interstitial C near the interface of nitrided SiO₂ on 4H-SiC(112̄0), position 0.9 Å into a-SiO₂ from interface 2, 1 N nearest neighbours at charge +2, 1 H + 1 O + 2 Si nearest neighbours at charge -2 / TASK (remark: one site in one model; the defect moves or rebonds away from this site; the same calculation in HSE06 missed its lab check) / thermodynamic charge-state transition energy (0/-1) measured from the valence band top of 4H-SiC 2.38 eV